Compound  Symmetry  Case  Theory  Remark  Result  measured
MgAg2PbS4  P-42m  -  DFT-PBEsol  -  minimum optical phonon frequency ω_min at the Γ point (imaginary modes negative) 19.68 1/cm  -
tetragonal NbAl₃  P4/mmm  -  PET-OMAD-S (machine-learned potential)  -  minimum optical phonon frequency ω_min at the Γ point (imaginary modes negative) 84.57 1/cm  -
tetragonal Fe₂Ni₃Ag  P4/mmm  -  DFT-PBEsol  -  minimum optical phonon frequency ω_min at the Γ point (imaginary modes negative) 87.85 1/cm  -
orthorhombic ZrTa₃B₄  Pmm2  -  PET-OMat-S (machine-learned potential)  -  minimum optical phonon frequency ω_min at the Γ point (imaginary modes negative) 120.4 1/cm  -
monoclinic K₂H₂SSe  Pm  -  DFT-PBEsol  -  minimum optical phonon frequency ω_min at the Γ point (imaginary modes negative) 39.99 1/cm; mean clamped-ion dielectric constant 3.145; directionally averaged long-wavelength refractive index 1.773  -
trigonal SnO₂  P-3m1  -  HSE06+D3(BJ)  -  minimum optical phonon frequency ω_min at the Γ point (imaginary modes negative) 429.7 1/cm  -
zinc-blende GaN  F-43m  +2.25% uniaxial strain along [111]  DFT (r2SCAN)  -  minimum optical phonon frequency ω_min at the Γ point (imaginary modes negative) 522.7 1/cm; Tr(κ_L)/3 at 300 K 195.7 W m-1 K-1; in-plane (⊥ c) lattice thermal conductivity at 300 K 199.1 W m-1 K-1; c-axis component of the lattice thermal conductivity tensor at 300 K 188.8 W m-1 K-1; κ_l,avg (300 K, no isotope scattering) 274.0 W m-1 K-1  GaN (P63mc): thermal conductivity = 2 W/(cm K) (single crystal, 1e+18 carriers per cm³, in the basal plane, 298 K, n-type, laser flash), thermal conductivity = 2 W/(cm K) (single crystal, 1e+18 carriers per cm³, along c, 298 K, n-type, laser flash); unstrained GaN (phase not stated): thermal conductivity = 2.1 W/(cm K) (298 K, high-quality single crystal)
AgCuCl6  R-3  -  HISS  doubtful: a missing or small moment may come from starting with too little spin, or none  minimum optical phonon frequency ω_min at the Γ point (imaginary modes negative) -232.4 1/cm  -